First-principles data

Mo1 S1 Te1 [R3m], sheet, 1 layer by DFT (LDA) (remark: doubtful) => ionization potential 6.1 eV
Al5GaSb6 [Cm], (010) surface, 6.6 Å film by DFT-PBE => ionization potential 4.8 eV
(010) ordered In0.25Ga0.75As surface [Cm], 8.2 Å film by DFT-PBE => ionization potential 5.1 eV
(001) rock-salt zinc oxide surface [Fm-3m], 6.4 Å film by DFT-PBEsol => ionization potential 5.1 eV [lab value: ZnO (P63mc): ionisation energy 7.3 eV (n-type, photoelectric emission)]
ordered GaTe0.5Se0.5 [Cm], sheet, 4 layers by PBE+D3(BJ) (remark: doubtful) => ionization potential 4.9 eV
(11-20) ordered HgS0.5Se0.5 surface [P3m1], 8.5 Å film by DFT-PBE => ionization potential 5.5 eV
(100) chalcostibite copper antimony disulfide surface, 6.0 Å film by r2SCAN+rVV10 => ionization potential 5.1 eV [lab value: CuSbS2 (Pnma): ionisation energy 4.98 eV (XPS)]
(010) O7 Sc2 Si1 Ti1 surface [Cm], 8.6 Å film by DFT-PBE => ionization potential 6.3 eV